Calculated properties

near-interfacial oxygen vacancy in the HfO$_2$/GaN(0001) system, GaN(000$\bar{1}$)/a-HfO$_2$, N face, interface 2, 1.5 Å into a-HfO$_2$, site coordinated by 3 Hf | r2SCAN (remark: one site in one model; a nearby site is lower; a lower state of another sort isn't counted; the defect moves or rebonds away from this site; a lower structure may be missing; the same calculation in HSE06 missed its lab check) | U_eff (q = +1): 1.85 eV
amorphous GaZnO_x (Ga/Zn = 1/1), O atom (bonded to 2 Ga and 1 Zn; 3.23 Å from the defect) (the higher in shift of 2 such) at an O vacancy with one H 2.4 Å away (charge -1; as H on metal; the missing O was bonded to 1 Ga and 2 Zn; the metals nearest to the vacant site are Ga at 1.4 Å, Zn at 1.6 Å, Zn at 1.7 Å, Ga at 3.3 Å and Ga at 3.4 Å) | r2SCAN (remark: not checked against measurements; a learned potential made the glass; metals trap two of the electrons; without the cell's charged background, about 0.2 eV higher per unit of positive charge; with the core hole its sign may differ) | O 1s BE shift (initial state only) vs. mean O BE of the defect-free film: 0.30 eV | initial-state oxygen 1s core-electron binding energy minus that of the same atom without the defect: -0.08 eV
alpha-aluminum oxide, Ru$_\text{i}$, charge 0, spin 1, about S6 symmetry, nucleus: O with 4 Al at 1.86 to 1.98 Å, 4.68 Å from the atom with the most spin, mean of 6 alike | DD-PBE0 on HSE06 geometries (remark: the ground state is unsure) | isotropic hyperfine parameter a for ¹⁷O: -1.49 MHz | anisotropic ¹⁷O hyperfine coupling constant b (A∥ = a + 2b): -0.22 MHz | eQV_zz/h at the ¹⁷O nucleus: 2.34 MHz | integrated spin magnetization in the atom's Voronoi volume: 0.002 electrons
substitutional Si at the Σ5(310)[001] symmetric tilt grain boundary in fcc Cu, Si boundary coverage Γ = 1/(0.20 nm²), extension normal to the boundary at 0 K with the in-plane lattice clamped, bicrystal with 40 sites, least width 3.6 Å and 12 Å between adjacent boundaries | PBEsol (remark: not checked against measurements; usually a few % past an instability) | ideal tensile strength (maximum normal stress): 18.4 GPa
Ru(Me-amd)2(CO)2 adsorbed on Al-terminated RuAl(100) precovered with 1.9 CH3CH(CH2)CH3 per nm², 1.61 nm² cell, Me-amd: N,N'-dimethylacetamidinate | optB88-vdW//rev-vdW-DF2 (remark: the same calculation in rev-vdW-DF2 missed its lab check on clean surfaces) | ΔE$_{ads}$ (negative for stable adsorption): -2.92 eV | change in adsorption energy relative to the clean surface (positive = weaker binding): -0.49 eV
Si–N bond cleavage in the silicon nitride cluster model Si(OH)F$_2$-NHSiH$_3$ by F⁻ with NH$_4$⁺ in aqueous solution, with 3 extra water molecules treated explicitly, 1 mol L⁻¹ preassembled etchant, via an associative pathway | ωB97M-V/SMD//B3LYP-D4 (remark: this method missed its lab check) | free energy of the Si–N bond-breaking transition state TS4 relative to the isolated reactants at 25 °C: 17.3 kJ/mol | ΔG$_{PC}$ relative to isolated reactants (T = 25 °C): -32.9 kJ/mol
pristine β-Si$_3$N$_4$(10$\bar{1}$0), Si atom (bonded to 4 Cl) of intact adsorbed SiCl4, at a coverage of 0.76/nm² | r²SCAN ΔSCF on r²SCAN+rVV10 geometries (remark: its lab check passed, but had no case like this; at best metastable, as a reacted form is lower) | initial-state Si 2p3/2 chemical shift referenced to the substrate signal: 2.72 eV
4H-SiC in P63mc, vacancy of Si next to interstitial O, on the hexagonal site of Si, net spin 0 μB at charge 0 and 1 μB at charge -1 | HISS (remark: the same atoms are lower as another defect; the spin is unsure; may be a broken-symmetry spin state; such values missed their lab check) | vertical photoluminescence energy for electron capture at charge 0: 0.69 eV | vertical electron photoionization energy of the defect in charge state -1: 1.89 eV | E$_{em}$ for hole capture at q = -1 (vertical, if radiative): 1.79 eV | optical ionization energy (vertical) for hole detrapping from charge 0: 2.99 eV
hydroxylated m-HfO$_2$($\bar{1}$11) with terminal and bridging OH coverages of 2.3 and 2.3 nm⁻², intact adsorbed GeCl4, at a coverage of 0.76/nm² | r²SCAN on r²SCAN+rVV10 geometries (remark: at best metastable, as a reacted form is lower) | vacuum level (VL) shift due to the adsorbate, referenced to the adsorbate-free surface: 0.88 eV
cubic zinc selenide, v$_\text{Zn}$-Li$_\text{Zn}$, q = -1 | r2SCAN (remark: such values missed their lab check, which had only other elements) | mean initial-state Zn 2p binding energy shift of 2 atoms at 4.4 Å from the defect centre, relative to the pristine crystal: -0.52 eV | mean initial-state Zn 2p binding energy shift of 2 atoms at 5.1 Å from the defect centre, relative to the pristine crystal: -0.46 eV | mean initial-state Zn 2p binding energy shift of 2 atoms at 5.2 Å from the defect centre, relative to the pristine crystal: -0.16 eV | initial-state ΔBE(Zn 2p) vs. defect-free crystal (single atom at r = 6.3 Å from defect center): 0.35 eV
gaseous RuCl3I | ωB97M-V//ωB97X-D3(BJ) (remark: a ground state's spin is unsure) | spin-state energy of the triplet with respect to the singlet: 22.6 kJ/mol | energy of the quintet relative to the singlet: 29.8 kJ/mol
OH-terminated amorphous SiO$_2$ (4.1 OH nm⁻²), surface O atom (bonded to Si, and to Ti of the adsorbate; 0.5 Å below the adsorbate-free surface's top heavy atom; one of 2 alike) beside the adsorbed product of the step O-H* + O-TiBr3* → (O)2TiBr2* + HBr (earlier: TiBr4 binds at O-H and loses Br as HBr), at a coverage of 0.69/nm² | r²SCAN+rVV10 (remark: one small patch, and a learned potential made the glass; the surface is metastable, as it has a lower form; the product may have lower forms) | oxygen–silicon bond length: 1.63 Å | O–Ti bond length to the adsorbate: 1.77 Å
amorphous HfO$_2$ film on amorphous InGaZn$_4$O$_7$, Hf atom (bonded to 6 O at 1.96 to 2.26 Å; 3.0 Å from the defect's centre; 3.0 Å into the amorphous HfO2 from the interface) at an O vacancy with added 2 H (charge +4; 1.8 Å into the amorphous HfO2 from the interface) in a stack | r²SCAN ΔSCF on HSE06 geometries (remark: atoms' shifts narrowly missed their lab check; one small model of the interface; includes a wider rearrangement of the stack; the passivant doesn't stay bonded at the defect; the frozen core made Hf's shifts 21% too large in test molecules) | ΔE$_B$(Hf 4f) referenced to the average line position inside the a-HfO$_2$ layer without the defect: 0.74 eV
In-Ga-Zn oxide (amorphous, 5:1:6 metal atomic ratio), O atom (bonded to 3 In and 1 Zn; 3.82 Å from the defect) at an O vacancy (charge 0; the missing O was bonded to 3 In; nearest metals In at 1.5 Å, In at 2.2 Å, In at 2.6 Å, In at 3.5 Å and Zn at 3.5 Å) | HSE06 on r²SCAN geometries (remark: such values missed their lab check; a learned potential made the glass; includes a lasting rearrangement of the glass) | ¹⁷O quadrupole coupling constant (C_Q): 3.34 MHz
Mg grain-boundary diffusion in bcc Mo, Σ9 (114)/[1$\bar{1}$0] symmetric tilt boundary | RPBE (remark: the same calculation in r2SCAN missed its lab check) | energy of Mg in the substitutional position above its ground-state configuration there: 0.00 eV | energy difference between the substitutional Mg–vacancy pair on Mo sites and the most stable state of Mg there: 1.29 eV | energy of the Mg interstitial/interstitialcy relative to the lowest-energy Mg configuration there: 1.34 eV
MoS$_2$ (molybdenum disulphide) in P6$_3$/mmc, 2H structure, tensile strain applied along [10$\bar{1}$0], other strain components free to relax | r²SCAN+rVV10 (remark: this method missed its lab check) | ideal tensile strength (first maximum of the true stress): 26.0 GPa | ratio of theoretical strength to Young's modulus (σ$_{th}$/E): 0.121
decomposition of adsorbed SiBr$_2$I$_2$ to adsorbed SiBr$_2$I and adsorbed I on silicon-terminated TiSi(210) (indexed with b < c < a) | harmonic transition-state theory on optB88-vdW//rev-vdW-DF2 (remark: the same calculation in rev-vdW-DF2 missed its lab check on barriers; an adsorbate has partly split; it probably has a faster way to split; no saddle, as the path falls straight to the products; further bonds break past the saddle) | log10(k$_1$/s⁻¹), forward step, T = 200 °C: 12.3 | log10(k$_1$/s⁻¹), forward step, T = 300 °C: 12.3 | log10(k$_1$/s⁻¹), forward step, T = 400 °C: 12.3
short-circuited Ir/o-Hf$_{0.5}$Zr$_{0.5}$O$_2$/Ir heterostructure (polar Pca2_1 phase, all layers (111)-oriented), 6 cation planes thick, ordered alloy, fcc Ir strained to fit the film, abrupt single-domain model, polarization counted from cubic fluorite, with 1/2 O removed for each outermost cation at its top interface, at the top electrode | r²SCAN+rVV10 (remark: this method missed its lab check; includes any change in the interface's bonding) | ΔΦ$_B$ for electrons (P away from electrode − P toward electrode): 0.03 eV | effective screening length λ: 0.003 Å
rock-salt magnesium oxide, Ag$_\text{Mg}$, net magnetization 1 μB (q = +2), 2 μB (q = +1) | HISS | generalized coordinate change ΔQ, charge states +2/+1: 1.36 amu^½ Å | maximum atomic displacement between charge states +2 and +1: 0.14 Å
cubic gallium phosphide, antimony hopping between interstitial positions, path: the lowest for long-range travel, charge +1 | PBEsol (remark: not checked against measurements) | activation energy for migration: 0.99 eV
monoclinic gallium(III) oxide, Fe$_\text{Ga}$-C$_\text{O}$, ground-state configuration in each charge state | DD-r²SCAN (remark: the supercell may bias an open shell's anisotropy; not checked against measurements) | dΔE_f/dε for (001) in-plane biaxial strain (positive in tension), q = -1, ε$_F$ = 0 at the VBM: -188 meV/% | dE^f/dε under [100] uniaxial tension, charge state -1, E$_F$ = E$_V$: -47 meV/%
polar orthorhombic (Pca21) ZrO2 with Y on 6.25% of the cation sites and Nb on 6.25% of the cation sites, (001) film at +2% biaxial strain, one quasi-random Zr28Y2Nb2O64 cell, lowest unconstrained path found for polarization reversal in 32 formula units | HSE06 on r²SCAN+rVV10 geometries | calculated band-gap energy (at the transition state): 4.81 eV
near-interfacial nitrogen vacancy in the Al$_2$SiO$_5$/GaN(0001) system, depth 0.8 Å in GaN, interface 2 = N-polar (000$\bar{1}$) GaN meeting Al$_2$SiO$_5$, 3 Ga + 1 Si nearest neighbours | HSE06 (remark: one site in one model; one charge is only metastable; this method missed its lab check) | -1/-2 CTL relative to the GaN VBM: 4.21 eV | depth of the (-1/-2) level below the GaN conduction band minimum: -1.00 eV | defect level (-1/-2) above E$_V$ of a-Al$_2$SiO$_5$: 5.16 eV | (-1/-2) charge transition level below the CBM of amorphous Al$_2$SiO$_5$: 0.55 eV
gaseous Mn(CF3)(CO)5, name: pentacarbonyl(trifluoromethyl)manganese | ωB97M-V//ωB97X-D3(BJ) | proportion of Mn 3d character in the vertically ionised molecular orbital: 77 % | proportion of O 2p character in the vertically ionised molecular orbital: 12 % | proportion of C 2p character in the vertically ionised molecular orbital: 8 % | RMS radius of the vertically ionized orbital: 1.4 Å
wurtzite gallium nitride in P6$_3$mc, Cd$_\text{Ga}$, charge 0, spin 1/2, about Cs symmetry, nucleus: Ga with 4 N at 1.94 to 1.95 Å, 3.52 Å from the atom with the most spin | PBEsol on HSE06 geometries (remark: the isotropic part lacks core polarization) | A$_{iso}$(⁶⁹Ga): -14.2 MHz | dipolar hyperfine coupling T(⁶⁹Ga) (A∥ = A$_{iso}$ + 2T): 0.55 MHz
Mo-O hydrolysis step in acidic wet etching of MoO$_3$ (modeled by the MoO$_2$(OH)-OMoO$_2$OH cluster) with aqueous H$_3$O⁺, hydrolysis route, +1 explicit H2O, 1 M etchant | LC-ωPBE-D3(BJ)/SMD//B3LYP-D4 (remark: this method missed its lab check; in ωB97M-V/SMD it lies below a neighboring minimum, so is no barrier from that side; includes the metal's uptake of water; the metal may hold too few waters; with so few waters the separated reactants lie too high, so the etchant seems too reactive; forms with a further bridge, which can be much lower, were left out) | TS Gibbs energy relative to the separated reactants at 25 °C (Mo-O breaks, H transfers): 52.9 kJ/mol
adsorbed O$_2$ on bare Ru(10$\bar{1}$0), molecular adsorption, coverage 1.09 nm⁻² | vdW-DF2 (remark: at best metastable, as a reacted form is lower in r2SCAN+rVV10) | shortest O-Ru bond length between adsorbate and surface: 2.21 Å
In-Ga-Zn oxide (amorphous, 1:2:1 metal atomic ratio), hydroxyl's H at interstitial H (charge -1; with two electrons trapped on metals) | r2SCAN (remark: such values missed their lab check, which had only other elements; a learned potential made the glass; some sites may ionize in a larger cell; most sites include a lasting rearrangement of the glass; most sites are probably less stable than at charge +1) | mean abs(C_Q) for ²H over the 5 sites whose O is coordinated to 2 In + 1 Ga: 0.247 MHz
W (tungsten) in Pm$\bar{3}$n, vacancy-assisted osmium migration, replacing tungsten, with a tungsten-site vacancy as its partner | RPBE on r²SCAN geometries (remark: the same calculation in r2SCAN missed its lab check on differences between solutes) | activation energy for diffusion including vacancy formation, thermal equilibrium vacancies: 6.63 eV | activation energy of diffusion at a fixed vacancy concentration: 3.16 eV
reaction WO₂Cl₂ + (CH₃)₂NNH₂ → WO₂(CH₃N(CH₃)NH)Cl + HCl in the gas phase | ωB97X-D3(BJ) | reaction entropy change ΔS at 298 K and a pressure of 1 bar: -30.3 J/(mol K) | zero-point energy correction to the reaction enthalpy: -12.0 kJ/mol
a bilayer of SnSSe (S-Sn-Se from the bottom) on GaSe sliding from AbbA BaC to AbbA CbA stacking, sites lettered from the bottom, anions in capitals, strained to a common lattice | HSE06-D3(BJ) on r²SCAN+rVV10 geometries (remark: not checked against measurements) | change in the potential step ΔV = V(vacuum above) − V(vacuum below): 1.6 mV | out-of-plane 2D switchable polarisation (magnitude of ΔP$_z$/2): 0.007 pC/m
H substituting for one Mo atom at a depth of 2.4 Å in Si-terminated Mo$_3$Si(110), including vacancy formation, with H sitting at the side of the vacancy | r²SCAN+rVV10 on rescaled rev-vdW-DF2 geometries (remark: the same calculation in rev-vdW-DF2 missed its lab check on pure metals) | ΔE$_{sub}$ for H replacing Mo, gas-phase ½ H$_2$ and solid Mo references: 2.10 eV | segregation energy E$_{seg}$ with respect to the same type of site at a depth of 4.1 Å (negative if this site is favoured): -0.14 eV